Calculated properties

Calculations on Ge3Sn2SiN8 (R-3m) with PBE yield a compression modulus of 201 GPa.